Simulation summary

When the reaction O-TaCl3(OH)* + H2O → O-TaCl2(OH)2* + HCl (co-reactant's ligand exchange; following O-H* + TaCl5 → O-TaCl4* + HCl and then O-TaCl4* + H2O → O-TaCl3(OH)* + HCl; the grafted Ta is bonded to one O and one OH of the surface) on SiO₂(101) (α-cristobalite, 4.9 single silanols/nm²) (in-plane supercell area of 1.63 nm²) is calculated with r2SCAN+rVV10 (remark: includes a rearrangement of the surface), the zero-point correction to the adsorption energy before reaction is 0.14 eV.